Calculated properties

When atomic H adsorbed on Si-terminated Mo3Si(110) precovered with 8.9 Cl per nm² (1.35 nm² cell) is calculated with rev-vdW-DF2, the net charge of the adsorbed species by Bader analysis is -0.36 e, the ΔΦ (after minus before adsorption) is -0.08 eV and the highest-frequency harmonic mode of the adsorbate is 1222 cm-1.
We ran binary-encounter-Bethe (BEB) theory on Hartree-Fock orbitals with an ωB97M-V threshold on gaseous ZrCl(OMe)3 (name: chlorotrimethoxozirconium) (remark: not checked against measurements) and found that its total electron-impact ionization cross section Q_ion(12 eV) is 0.213 Å² and its total electron-impact ionization cross section Q_ion(15 eV) is 1.95 Å².